Simulation summary

With DFT (r2SCAN), we obtain for scandium hafnium niobium carbide (ScHfNb₂C₄) (R3m, rhombohedral) a CIE L* of 72, an a* (CIELAB colour) of 1, a b* (CIELAB color) of 6 and a colour coordinate C* (CIELAB) of 6.
With DFT (r2SCAN), we obtain for Na₃Al(HPO₄)(PO₄)(OH) (C2/m, monoclinic) a Bader volume averaged over Na sites of 8.4 Å^3, a Bader volume averaged over Al sites of 3.2 Å^3, a Bader volume averaged over H sites of 2.1 Å^3, a Bader volume averaged over P sites of 2.8 Å^3 and a Bader volume averaged over O sites of 16.3 Å^3.